bare monoclinic HfO2(-111), reaction AlMe3 → AlMe2* + Me* (dissociative adsorption), simulation cell of area 1.31 nm²
functional: r²SCAN+rVV10
Al-O distance at the transition state (a bond that the reaction forms): 2.28 Å
C-Hf distance at the transition state (a bond that the reaction forms): 2.39 Å
Al-C distance at the transition state (a bond that the reaction breaks): 2.38 Å

low-cristobalite SiO2(101) with 4.9 single silanol groups per square nanometre, reaction O-SiMe3* + Al2Me6 → O-Al2Me5* + SiMe4 (inhibitor's displacement; following O-H* + SiMe3(NMe2) → O-SiMe3* + HNMe2; the grafted Si is bonded to one O of the surface), surface supercell of 1.63 nm²
functional: r²SCAN+rVV10
Al-O distance at the transition state (a bond that the reaction forms): 1.82 Å
Si-C distance at the transition state (a bond that the reaction forms): 2.44 Å
Si-O distance at the transition state (a bond that the reaction breaks): 2.16 Å
Al-C distance at the transition state (a bond that the reaction breaks): 2.03 Å
lower bound on the transition state's imaginary frequency: 189 cm-1